NaAlO₂ (sodium aluminate) (Cm, no. 8), gap: HSE06 / the Bethe-Salpeter equation (on r²SCAN's bands, from HSE06's gap) / E_opt (lowest bright exciton, band gap from HSE06): 4.55 eV